Simulation summary

## tetragonal MgGa2SiAs4 (space group I-42m, tetragonal)
HSE06 results
calculated bandgap: 1.57 eV

## tetragonal AuAlSe2 (space group I-42d, tetragonal)
GW (G0W0 from HSE06) results
calculated bandgap: 1.38 eV

## tetragonal TaCo2Al (space group P4/mmm, tetragonal)
LDA results
calculated bandgap: 0.00 eV

## orthorhombic ScRhPtPd (space group Pmmm, orthorhombic)
PBEsol+DMFT results
calculated bandgap: 0.00 eV

## orthorhombic TaV2W2Mo (space group Amm2, orthorhombic), at the lattice parameters of TaNb2W2Mo
GAM results
calculated bandgap: 0.00 eV

## monoclinic MoNb2N3 (space group Cm, monoclinic)
HSE06 results
calculated bandgap: 0.00 eV

## chalcopyrite beryllium silicon nitride, at 5 GPa
HSE06 results
calculated bandgap: 4.89 eV

## rhombohedral CdTe (cadmium telluride) (space group R3m, rhombohedral)
DD-RSH-CAM results
calculated bandgap: 1.85 eV
experiment: CdTe (F-43m): band gap = 1.45 eV (bulk)

## rhombohedral BaLa2Co (space group R3m, rhombohedral)
LAK results
calculated bandgap: 0.00 eV

## Ta2MoN3 (space group R32), +1% uniaxial strain along [0001]
AM05 results
calculated bandgap: 0.00 eV

## triclinic Al4Te3SeAt4 (space group P1, triclinic), at 0.5 GPa
r2SCAN+D4 results
calculated bandgap: 1.57 eV

## rhombohedral Ba4CaTe5 (space group R-3m, rhombohedral)
sX-LDA results
calculated bandgap: 1.88 eV

## tetragonal CsRbGeBr4 (space group I4mm, tetragonal), (110) in-plane biaxial strain of -2%
HSEsol results
calculated bandgap: 1.58 eV

## tetragonal zircon bismuth vanadate (space group I41/amd, tetragonal), (001) in-plane biaxial strain of +2.25%
HSE06 results
calculated bandgap: 4.10 eV

## cubic HfIn3N4 (space group Pm-3m, cubic), (110) in-plane biaxial strain of +1.6%
rVV10 results
calculated bandgap: 0.00 eV

## AgNi2VS4 (space group P-42m)
r2SCAN+rVV10 results
calculated bandgap: 0.00 eV

## Ba3Ti2SnO9 (space group P-3m1)
HISS+SOC results
calculated bandgap: 4.75 eV

## monoclinic NaAgAl2S2Te2 (space group C2, monoclinic)
DD-RSH-CAM results
calculated bandgap: 3.21 eV

## monoclinic BaSrAg2S2Se (space group Cm, monoclinic), at 3 GPa
HSE06 results
calculated bandgap: 1.89 eV

## Ga4AlSb5 (space group I-4)
HSE06 results
calculated bandgap: 1.05 eV
experiment: Al0.2Ga0.8Sb (alloy, F-43m): band gap = 0.94 eV (300 K, cast ingot, p-type 8.6e17 to 2.8e18 cm-3, optical)

## cubic In3GaN4 (space group P-43m, cubic)
HISS results
calculated bandgap: 1.78 eV

## hexagonal CdZn2S3 (space group P63mc, hexagonal)
DD-PBE0 results
calculated bandgap: 2.84 eV

## orthorhombic Sr4SeTeS2 (space group Cmmm, orthorhombic)
HSE06 results
calculated bandgap: 2.84 eV

## MgTaN2 (space group R-3m)
r2SCAN+SOC results
calculated bandgap: 0.00 eV

## rhombohedral NbS2H (space group R3m, rhombohedral)
DSH results
calculated bandgap: 2.45 eV

## rhombohedral Sn6PbSi3 (space group R3m, rhombohedral), at the lattice parameters of Sn6GeSi3
r2SCAN results
calculated bandgap: 0.00 eV

## cubic GeC2N4 (space group Pn-3m, cubic), at the lattice parameters of SiC2N4
vdW-DF3-opt2 results
calculated bandgap: 3.96 eV

## beta-Y2Si2O7 (space group C2/m)
LDA results
calculated bandgap: 4.85 eV

## trigonal CaBi2O6 (space group P-31m, trigonal)
PBEsol results
calculated bandgap: 1.08 eV

## orthorhombic ScInZnSe3 (space group Cmcm, orthorhombic), (010) plane strained biaxially by +2%, remaining dimensions unchanged
r2SCANh results
calculated bandgap: 1.97 eV

## trigonal Pt3In2Cu (space group P-3m1, trigonal), at the lattice parameters of Pt3Ag2Cu
r2SCAN+SOC results
calculated bandgap: 0.00 eV

## Cd3HgTe4 (space group P-43m)
PBEsol+D3(BJ) results
calculated bandgap: 0.34 eV
experiment: Cd0.75Hg0.25Te (alloy, F-43m): optical gap = 1.15 eV (film, electrodeposited as x = 0.72, annealed at 300 C with Hg loss, optical absorption)